Calculated properties

formula  symmetry  method  result
HgCd3Te4  I-42m  MS1  E_form -0.40 eV/atom
Ti6ZnSn  Pm-3  r2SCAN meta-GGA  total EPC strength λ 0.585; 300 K electron mean free path 2.082 nm